First-principles data

Al on Si's site next to Si on N's site in beta-Si3N4 in P63/m (on the N site with 3 Si neighbours at a mean 1.73 Å, net spin 0 μB at charge +2 and 1 μB at charge +1) was studied in r2SCAN meta-GGA (remark: it has rearranged away from the named sites; one charge is never the lowest (negative U); such energies were too low in their lab check), where its vertical emission energy for radiative electron capture at charge state +2 equals 2.30 eV and its Franck-Condon photoionization energy for hole release from charge +2 equals 2.69 eV.

Within r2SCAN meta-GGA, Fe_i in amorphous Al₂O₃ (total charge -1, EF halfway between the band edges, sample mean over cells with the metal at each cell's lowest-energy site) (remark: not checked against measurements; a learned potential made the glass) is found to have a solution energy referenced to bulk Fe of 4.88 eV and an incorporation energy relative to an isolated Fe atom of 0.25 eV.